tetragonal Al4CuIr5 (No. 123) / hybrid DFT (HSE06) / computed energy gap: 0.0 eV
RhPtGa4 (P4/mmm), Al substituting for Ga, 1 in 16 / hybrid DFT (HSE06) / D(E) averaged from about 0.4 eV below to about 0.4 eV above EF: 0.376 states/eV per atom
cubic IrFeTiHf (No. 216) / DFT (PBEsol) / D(E) averaged from about 0.2 eV below to about 0.2 eV above EF: 0.607 states/eV per atom / average Fermi velocity: 3.810 10⁵ m/s / spin polarization around the Fermi energy: 51.64 % / maximum atom-resolved spin moment: 1.239 μ_B / Voigt–Reuss–Hill shear modulus: 67.61 GPa / Young's modulus (Voigt–Reuss–Hill average): 182.6 GPa
triclinic CuRb4Si2O7 (No. 2), N_O center (site 3 of 4), 1 in every 14 substituted / r²SCAN+D4 / net spin magnetisation per cell: 3 μ_B / maximum atom-resolved spin moment: 0.623 μ_B
rhombohedral CuAu3Mg4 (No. 166), Vac_Au^0 center (8-fold site), 32-atom supercell / hybrid DFT (HSE06) / D(E) averaged from about 0.4 eV below to about 0.4 eV above EF: 0.249 states/eV per atom
Bi3SbV4O16 (P2) / hybrid DFT (HSE06) / density: 6.231 g/cm^3 / average distance from each atom to its closest neighbor: 1.801 Å / length of lattice vector a: 5.011 Å / lattice parameter b: 12.04 Å / unit-cell parameter c: 5.336 Å / cell angle beta (conventional cell): 90.26 degrees
monoclinic TiHf3S5Se3 (No. 8) / r²SCAN+D3(BJ) / average electron effective mass: 0.73 m0
orthorhombic In2Co (No. 70), (100) face, 3.9-Å-thick slab / DFT (PBEsol) / surface energy γ: 1.1 J/m^2